formula, space group, case, method, remark, result
silicon (100)-(2×1) surface in which every dimer carries one NH2 group and one hydrogen atom (NH2 always on the same side of the row), -, "reaction NH2* + aniline → NHPh* + NH3, 1.18 nm² supercell", rev-vdW-DF2//r2SCAN+rVV10, r2SCAN+rVV10 missed its lab check on barriers, activation barrier (from the adsorbed state) 1.38 eV; transition-state energy (relative to the separated reactants) 0.74 eV
B2 MgRh, -, -, DFT-r2SCAN, not checked against measurements, product ρλ of resistivity and mean free path (constant mean free path) 7.73 ×10⁻¹⁶ Ω m²
amorphous Al2O3 with 7.2 OH per nm², -, "MoO2Cl2 adsorbed on a full inhibitor layer of butylphosphonic acid (bound by BuPO3H2 + OH* → PC4H10O3* + H2O; 5.4 per nm²), less one molecule per cell,, 1.11 nm² cell, gas at 10 Pa", transition-state theory on rev-vdW-DF2//r2SCAN+rVV10, not checked against measurements; one patch of a glass that a learned potential made; the reference layer relaxed to a lower form; the slab has a lower form; with estimated vibrations, "log10 of the equilibrium fractional coverage by the intact molecule, ignoring reactions (400 °C) -8.2"
"amorphous multicomponent oxide with In, Ga and Zn cations in a mole ratio of 2:1:2", -, "O atom (neighbours Ga at 1.93 Å (which has 4 O), Zn at 1.98 Å (4 O), Zn at 1.99 Å (5 O), In at 2.17 Å (6 O); 2.52 Å from the defect) at an O vacancy (charge 0; the missing O was bonded to 1 In, 1 Ga and 2 Zn; nearest metals Zn at 1.5 Å, Ga at 1.7 Å, In at 1.9 Å, Zn at 2.6 Å and Zn at 3.6 Å)", DFT-r2SCAN, not checked against measurements; a learned potential made the glass; with the core hole its sign may differ, initial-state O 1s binding-energy shift (relative to its element's mean in the defect-free film) 0.17 eV; initial-state O 1s binding-energy shift (relative to the same atom without the defect) 0.15 eV
the gas-phase ligand exchange Rh(acac)(cod) + Zn(C2H5)2 → Rh(C2H5)(cod) + Zn(C2H5)(acac), -, "acac: acetylacetonate, cod: 1,5-cyclooctadiene", r2SCAN-D4//ωB97X-D3(BJ), "not checked against measurements; the saddle lies below the separated products; part of the path wasn't followed, so the barrier may be higher", "transition-state enthalpy at 298 K (relative to the separated reactants, singlet path) 6.2 kJ/mol"
α-cristobalite SiO2(101) surface with 4.9 single silanols/nm², -, "etch step (*O)2SiF2 + COF2(g) → (*O)SiF3 + *OCOF (COF2 breaking the Si-O back bond; once the site has reacted with 1 HF), 1.63 nm² surface cell", HSE06-D3(BJ)//r2SCAN+rVV10 with a ωB97M-V cluster correction, r2SCAN+rVV10 missed its lab check on barriers, activation barrier (from the adsorbed state) 2.16 eV; transition-state energy (relative to the separated reactants) 1.76 eV; reverse barrier 1.92 eV
W (tungsten), Im-3m, "W-site Al at an edge dislocation with b ∥ ⟨100⟩, Burgers vector b = ⟨100⟩, ξ = ⟨011⟩, glide on (011), linear defect density of 1 per 8.9 Å", r2SCAN on PBEsol geometries, this method missed its lab check, binding energy to the dislocation (positive if they attract) 1.33 eV
wurtzite AlN, P63mc, "interstitial Na, charge +1", DFT-r2SCAN, -, on-site force constant of Na (softest direction) 14.3 eV/Å²; on-site force constant of Na (intermediate direction) 20.0 eV/Å²; on-site force constant of Na (stiffest direction) 20.0 eV/Å²
"HCl on unpassivated, bare Ru(0001)", -, 0.99 intact molecules per nm², rev-vdW-DF2, "at best metastable, as a reacted form is lower in r2SCAN+rVV10", shortest bond from adsorbate Cl to surface Ru 2.58 Å
"N-transfer step from adsorbed CH2N to the Mo(321) surface, CH2N* → CH2* + N*", -, -, optB88-vdW//rev-vdW-DF2, not checked against measurements, reaction energy (each species adsorbed separately) -0.20 eV
monoclinic hafnium dioxide, P2_1/c, "(Vac_O + Vac_O) complex, charge +1, spin 1/2, on the O site with 4 Hf at a mean 2.20 Å and the O site with 3 Hf at a mean 2.08 Å, about C1 symmetry, nucleus: Hf with 5 O at 2.03 to 2.23 Å, 3.43 Å from the atom with the most spin", DFT-HSE06, -, net spin on the atom (in its Voronoi cell) 0.201 electrons; net p spin on the atom (in its PAW sphere) 0.005 electrons; net d spin on the atom (in its PAW sphere) 0.094 electrons
"Si3N4 (amorphous, surface F: 4.3 nm⁻², surface NH: 4.3 nm⁻²)", -, "etch step (*N)3SiF + F2(g) → (*N)2SiF2 + *NF (F2 breaking the Si-N back bond), fourfold-coordinated Si, initially 1.58 Å from F and 1.73/1.77/1.80 Å from its N neighbors, 1.80 Å bond dissociates, 1.16 nm² simulation cell", r2SCAN+rVV10, "not checked against measurements; its edge-sharing tetrahedra may be unusually reactive; one patch of a glass that a learned potential made; one site of one small amorphous model; the surface is metastable, as it has a lower form", reaction energy (from the separated reactants to the product) -4.16 eV
Ir, Fm-3m, "free-standing 1.09 nm thick (110) film, 8 atomic layers, 300 K, current along [001]", RPBE on rescaled r2SCAN geometries, not checked against measurements; a lower magnetic state may have been missed; functionals differ widely on its moments, ballistic conductance per width 19.6 G₀/nm; ballistic conductance per cross-sectional area 1.38 ×10¹⁵ S/m²; ratio to the bulk's ballistic conductance per area 0.688; ratio to the bulk's conductivity (at the same constant relaxation time) 0.385
isolated neutral Al–Ge atom pair, -, "state: lowest found, energy reference: free atoms", scalar-relativistic PBE0, not checked against measurements, interaction energy (0.5 Å apart) 827.4 eV; interaction energy (0.6 Å apart) 484.8 eV; interaction energy (0.7 Å apart) 281.3 eV; interaction energy (0.8 Å apart) 166.0 eV; interaction energy (0.9 Å apart) 102.2 eV; interaction energy (1 Å apart) 65.86 eV
reaction chain-C6* → CCCC* + C2* on Si-terminated tetragonal WSi2(112), -, chain-C6: a chain of bare carbon atoms, RPBE//rev-vdW-DF2, not checked against measurements, reaction energy (each species adsorbed separately) 1.14 eV
"a-InGaZnO4 (low density, 5.53 g/cc)", -, "O atom (neighbours Ga at 1.83 Å (which has 4 O), Zn at 1.91 Å (3 O), Zn at 1.91 Å (4 O); 2.93 Å from the defect) at an O vacancy holding two H (charge +1; as two H on metals; the missing O was bonded to 1 Ga and 2 Zn; nearest metals Zn at 1.8 Å, Ga at 2.2 Å, Zn at 2.5 Å, Zn at 3.3 Å and Ga at 3.7 Å)", HSE06 on r2SCAN geometries, a learned potential made the glass; the structure isn't a minimum in HSE06; this form is never the stable one in HSE06, isotropic ¹⁷O hyperfine coupling -4.8 MHz; principal ¹⁷O hyperfine value (smallest in size) 6.6 MHz; principal ¹⁷O hyperfine value (middle in size) 6.8 MHz; principal ¹⁷O hyperfine value (largest in size) -27.8 MHz